Computed values

At the r2SCAN+rVV10 shifted to the HSE06 gap level, triclinic C$_{10}$H$_{8}$O$_{3}$ in No. 2 shows a principal refractive index at 589 nm (axis inclined 35° to c) of 1.53, a 589 nm refractive index along an indicatrix axis inclined at 45° to a of 1.98 and a refractive index at 589 nm in a direction 41° from the b axis of 2.09.

At the DFT-r2SCAN level, Li2CaNpSe4 in P2/m shows an electron DOS mass m$_{de}$ of 9.1 m_e, a CB effective density of states at 300 K of 6.9e+20 cm^-3, a splitting between the lowest CB and the next like-spin CB of 0.00 eV, an effective mass of a hole (m*$_{h}$) of 1.8 m_e, an effective hole mass for density of states calculations of 3.3 m_e and a N$_{v}$ at 300 K of 1.5e+20 cm^-3.